compound, system, functional, remark, result
the aqueous equilibrium [Cu(H2O)6]²⁺ + C4H4O5²⁻ ⇌ [Cu(C4H4O5)(H2O)5] + H2O, "ligand, in any protonation state: L-malate", r2SCAN-D4/SMD//B3LYP-D4 with no outer waters, the same calculation in ωB97M-V/SMD missed its lab check; the method's mean absolute error on like measurements is 8.8 log units, log10 of the binding constant at 25 °C 16.0
aqueous equilibrium [Zn(H2O)6]²⁺ + P2O7⁴⁻ ⇌ [Zn(P2O7)(H2O)4]²⁻ + 2 H2O, "ligand, in any protonation state: pyrophosphate", r2SCAN-D4/SMD//B3LYP-D4 with 12 explicit outer waters, the same calculation in ωB97M-V/SMD missed its lab check; the method's mean absolute error on like measurements is 1.9 log units, log10 of the binding constant at 25 °C 12.4
[Zn(C₂H₇NO)(H₂O)₄]²⁺ + C₂H₇NO = [Zn(C₂H₇NO)₂(H₂O)₂]²⁺ + 2 H₂O (aqueous), "ligand, in any protonation state: ethanolamine", r2SCAN-D4/SMD//B3LYP-D4 with no outer waters, the same calculation in ωB97M-V/SMD missed its lab check; the method's mean absolute error on like measurements is 8.8 log units, log10 of the binding constant at 25 °C 5.5
reaction of [Ru(H₂O)₆]³⁺ with H₂PO₄⁻ in water to give [Ru(H₂PO₄)(H₂O)₅]²⁺ and H₂O, "ligand, in any protonation state: phosphate", r2SCAN-D4/SMD//B3LYP-D4 with 12 explicit outer waters, the same calculation in ωB97M-V/SMD missed its lab check; the method's mean absolute error on like measurements is 1.9 log units, log10 of the binding constant at 25 °C 2.4
[Al(H₂O)₆]3+ + C₂H₃O₃- = [Al(C₂H₃O₃)(H₂O)₄]2+ + 2 H₂O (aqueous), "ligand, in any protonation state: glycolate", r2SCAN-D4/SMD//B3LYP-D4 with 12 explicit outer waters, the same calculation in ωB97M-V/SMD missed its lab check; the method's mean absolute error on like measurements is 1.9 log units, log10 of the binding constant at 25 °C 5.9
reaction of [Al(H₂O)₆]³⁺ with H₂NSO₃⁻ in water to give [Al(H₂NSO₃)(H₂O)₅]²⁺ and H₂O, "ligand, in any protonation state: sulfamate", ωB97M-V/SMD//B3LYP-D4 with no outer waters, this method missed its lab check; the method's mean absolute error on like measurements is 8.1 log units, log10 of the binding constant at 25 °C 3.8; standard Gibbs energy of reaction at 25 °C -21.8 kJ/mol
addition of one NO₃⁻ ligand to [Ag(H₂O)₅]⁺ in water to form neutral [Ag(NO₃)(H₂O)₃] with loss of 2 H₂O, "ligand, in any protonation state: nitrate", DLPNO-CCSD(T)/CBS//B3LYP-D4 plus ωB97M-V/SMD solvation with no outer waters, the same calculation in ωB97M-V/SMD missed its lab check; the method's mean absolute error on like measurements is 9.5 log units; a structure keeps a stray imaginary mode, log10 of the binding constant at 25 °C 2.4
the aqueous equilibrium [Ca(H2O)8]²⁺ + NH3 ⇌ [Ca(NH3)(H2O)7]²⁺ + H2O, -, PBE0-D3(BJ)/SMD//B3LYP-D4 with 12 explicit outer waters, the same calculation in ωB97M-V/SMD missed its lab check; the method's mean absolute error on like measurements is 2.2 log units, log10 of the binding constant at 25 °C 1.7
[Ru(H₂O)₆]3+ + C₃H₆NO₃- = [Ru(C₃H₆NO₃)(H₂O)₄]2+ + 2 H₂O (aqueous), "ligand, in any protonation state: L-serinate", ωB97M-V/C-PCM//B3LYP-D4 with no outer waters, the same calculation in ωB97M-V/SMD missed its lab check, log10 of the binding constant at 25 °C 40.7
complexation equilibrium [Pd(H₂O)₄]²⁺ + SO₄²⁻ ⇌ [Pd(SO₄)(H₂O)₃] + H₂O in water, "ligand, in any protonation state: sulfate", PBE0-D3(BJ)/SMD//B3LYP-D4 with no outer waters, the same calculation in ωB97M-V/SMD missed its lab check; the method's mean absolute error on like measurements is 8.8 log units, log10 of the binding constant at 25 °C 17.0
[Sr(H₂O)₉]²⁺ + NH₂OH = [Sr(NH₂OH)(H₂O)₇]²⁺ + 2 H₂O (aqueous), "ligand, in any protonation state: hydroxylamine", PBE0-D3(BJ)/SMD//B3LYP-D4 with 12 explicit outer waters, the same calculation in ωB97M-V/SMD missed its lab check; the method's mean absolute error on like measurements is 2.2 log units, log10 of the binding constant at 25 °C 3.3
[Cd(H₂O)₇]²⁺ + NH₂OH = [Cd(NH₂OH)(H₂O)₅]²⁺ + 2 H₂O (aqueous), "ligand, in any protonation state: hydroxylamine", DLPNO-CCSD(T)/CBS//B3LYP-D4 plus ωB97M-V/SMD solvation with no outer waters, the same calculation in ωB97M-V/SMD missed its lab check; the method's mean absolute error on like measurements is 9.5 log units, log10 of the binding constant at 25 °C 2.9
the aqueous equilibrium [Co(H2O)6]³⁺ + C3H3N2⁻ ⇌ [Co(C3H3N2)(H2O)5]²⁺ + H2O, "ligand, in any protonation state: imidazole", ωB97M-V/C-PCM//B3LYP-D4 with no outer waters, "the same calculation in ωB97M-V/SMD missed its lab check; a ligand is largely a radical, so the oxidation state is only formal", log10 of the binding constant at 25 °C 50.0
complexation equilibrium [Pb(H₂O)₆]²⁺ + CH₂N₅⁻ ⇌ [Pb(CH₂N₅)(H₂O)₄]⁺ + 2 H₂O in water, "ligand, in any protonation state: 5-aminotetrazolate", ωB97M-V/SMD//B3LYP-D4 with 12 explicit outer waters, this method missed its lab check; the method's mean absolute error on like measurements is 1.8 log units, log10 of the binding constant at 25 °C 2.2; standard Gibbs energy of reaction at 25 °C -12.4 kJ/mol
reaction [Ga(H₂O)₆]³⁺ + Cl⁻ ⇌ [GaCl(H₂O)₅]²⁺ + H₂O in aqueous solution, -, DLPNO-CCSD(T)/CBS//B3LYP-D4 plus ωB97M-V/SMD solvation with no outer waters, the same calculation in ωB97M-V/SMD missed its lab check; the method's mean absolute error on like measurements is 9.5 log units, log10 of the binding constant at 25 °C 13.5
aqueous-phase conversion of [Ga(H₂O)₆]³⁺ to [Ga(C₂O₄)(H₂O)₄]⁺ by uptake of C₂O₄²⁻ and loss of 2 H₂O, "ligand, in any protonation state: oxalate", LC-ωPBE-D3(BJ)/SMD//B3LYP-D4 with no outer waters, the same calculation in ωB97M-V/SMD missed its lab check; the method's mean absolute error on like measurements is 8.8 log units, log10 of the binding constant at 25 °C 24.7